First-principles data

formula & space group & case & experiment & method & result \\
\hline
cubic IrO2 & Pa-3, #205 & - & IrO2 (TiO2 type, P42/mnm): formation enthalpy = -57.7 kcal/mol, or -0.834 eV/atom (298 K) & r²SCAN+rVV10 & E_form -0.92 eV per atom \\
ScGa7N8 & Cm & interstitial Sb & - & the study of a defect (r²SCAN, against HSE06's band edges) & ΔE_f of the defect at midgap under optimal growth conditions for its formation 8.85 eV; interstitial formation energy at mid-gap (elemental reference) 8.66 eV \\